Calculated properties

Ni on Mg's site in MgZn3Se4 (P-43m) (an ordered alloy, in the growth that favours it most, with chemical potentials relative to the elements of -0.33 eV for Ni and -2.55 eV for Mg) was studied in r2SCAN with HSE06 band edges (remark: the defect may not keep this charge in a larger cell; not checked against measurements), where its formation energy with Fermi level at valence band top (charge +2) equals 0.66 eV.